r²SCAN+rVV10 gives the etch step (*Ge)3GeF + HF(g) → (*Ge)2GeF2 + *GeH (HF breaking the Ge-Ge back bond) on Ge(111) with a single hydrogen atom chemisorbed on each first-layer germanium atom (1.25 nm² slab model) (remark: its k-points omit Γ, so the gap may be too wide) a highest occupied level of the slab (before the step, relative to vacuum) of -4.99 eV and a lowest unoccupied level of the slab (before the step, relative to vacuum) of -3.51 eV.

transition-state theory with Eckart tunneling on PBE0-D3(BJ)//ωB97X-D3(BJ) gives the gas-phase abstraction Ru(cymene)(chd) + H → Ru(cyclo[CH2CHCHCHCHCH])(cymene) + H2 (chd: 1,3-cyclohexadiene, cymene: p-cymene) (remark: not checked against measurements) a log10 of the rate constant in cm³ molecule⁻¹ s⁻¹ (100 °C, high-pressure limit) of -11.3, a log10 of the rate constant in cm³ molecule⁻¹ s⁻¹ (200 °C, high-pressure limit) of -11.2, a log10 of the rate constant in cm³ molecule⁻¹ s⁻¹ (300 °C, high-pressure limit) of -11.1 and a log10 of the rate constant in cm³ molecule⁻¹ s⁻¹ (400 °C, high-pressure limit) of -11.1.

scalar-relativistic r²SCAN predicts that a pair of neutral H atoms in vacuum (spin-polarized (unrestricted), lowest state found) has an expectation value of S² (0.25 Å apart) of 0.00, an expectation value of S² (0.3 Å apart) of 0.00, an expectation value of S² (0.35 Å apart) of 0.00, an expectation value of S² (0.4 Å apart) of 0.00, an expectation value of S² (0.45 Å apart) of 0.00 and an expectation value of S² (0.5 Å apart) of 0.00.

ωB97M-V/SMD//B3LYP-D4 predicts that the aqueous-phase reaction between H2O2 and SiH(OH)(AsH2)(SiH3) forming H2O and Si(OH)2(AsH2)(SiH3) (undissociated solutes at 1 mol L⁻¹ in pure water, no explicit solvent molecules) (remark: checked against only a few measurements) has a Gibbs energy of reaction at 25 °C of -436.1 kJ/mol and an electronic energy of reaction of -453.3 kJ/mol.